| formula | symmetry | functional | remark | enthalpy of mixing ΔH_mix from the I4/mmm end members Cs2CaH4 and Rb2CaH4 [meV/atom] |
|---|---|---|---|---|
| CsRbCaH4 | Cmcm | r²SCAN+rVV10 | doubtful: it includes the strain energy of another functional's geometry | 3.812 |